Within PBEsol, MgMo2Au3 (P4/mmm) (remark: without LO-TO splitting) is found to have an ω_max(Γ) of 260 cm^-1. K2ZnSnBi2 (P3m1) was studied in HSE06 (remark: without LO-TO splitting), where its ω_max(Γ) equals 175 cm^-1. NaLiAg2HfS4 (P-42m) (ε_biax = -1% in the (001) plane) was studied in r²SCAN, where its lattice parameter a equals 5.986 Å, its unit-cell parameter c equals 6.147 Å, its density equals 4.164 g/cm³, its mean nearest-neighbour distance equals 2.496 Å, its d_min(Hf–first shell) equals 2.394 Å and its d_max from Hf to its first coordination shell equals 2.394 Å. ordered Ba0.5Sr0.5Fe2P2 (Cmmm) was studied in PBEsol, where its density equals 5.717 g/cm³, its mean nearest-neighbour distance equals 2.389 Å, its lattice parameter a equals 5.341 Å, its unit cell dimension b equals 11.65 Å, its unit-cell parameter c equals 5.341 Å and its average distance from Ba to its 22 nearest neighbors equals 3.490 Å.